First-principles data

Formula	Space group	Functional	Remark	Heat of formation [eV/atom]
In2Ga2AlAs3Sb2	#8	MACE-MPA-0+D3(BJ) (machine-learned potential)	-	-0.17
W4ReS9Te	#8	r2SCAN+D3(BJ)	-	-0.77
CsNa3La2Ru2O12	#115	PBEsol	-	-1.72
Mn2Fe4Ni	#166	PBEsol	-	0.03
Ge2PtS2Te2	C2/m	r2SCAN+D3(BJ)	-	-0.33
Rh4PtGa5	#123	PBEsol	-	-0.66
Zr3Co2Ga4	#12	r2SCAN	-	-0.53
ScZrSnC	#186	PBEsol	-	-0.84
Mg2Pd3Sb	#164	HSE06	doubtful: it includes the strain energy of another functional's geometry	-0.84
Y2IrSi2	C2/m	PET-OMAD-S (machine-learned potential)	-	-1.04
RbLiSnF6	#149	r2SCAN+SOC	doubtful: it includes the strain energy of another functional's geometry	-2.97
HfIrGe	#186	r2SCAN	-	-0.81
LaCoGe2	Cmcm	PBEsol	-	-0.74
Rb2IBrF2	Cmcm	WC	doubtful: it includes the strain energy of another functional's geometry	-1.88
Ir2PdSn4	#166	r2SCAN+D3(BJ)-ATM	doubtful: it includes the strain energy of another functional's geometry	-0.34
MgZn5STe2Se3	#6	LDA	doubtful: it includes the strain energy of another functional's geometry	-0.58